According to DFT (PBEsol), diffusion of Re along the fcc Rh Σ5 (210)[001] symmetric tilt GB (remark: the same calculation in r2SCAN missed its lab check) has a migration barrier of the pair of substitutional Re and a vacancy on Rh sites (along [001]) of 1.66 eV, a migration barrier of the pair of substitutional Re and a vacancy on Rh sites (along [1-20]) of 1.75 eV, a migration barrier of the Re interstitial or interstitialcy (along [001]) of 1.11 eV and a migration barrier of the Re interstitial or interstitialcy (along [1-20]) of 1.46 eV.